Calculated properties

Formula	System	Method	Remark	Homogeneous-switching coercive field from the path's steepest slope, forward [MV/cm]	Backward-switching intrinsic Ec, from the steepest gradient of the energy–polarization path [MV/cm]
Pca2₁ Hf0.5Zr0.5O2 with 12.5% Er on cation sites, compensated by vacancies on 3.12% of O sites	stress-free, one quasi-random Hf14Zr14Er4O62 cell, uniform polarization reversal with the polar and spacer layers swapping roles	r²SCAN+rVV10	this method missed its lab check; real films switch at far lower fields	5.9	2.2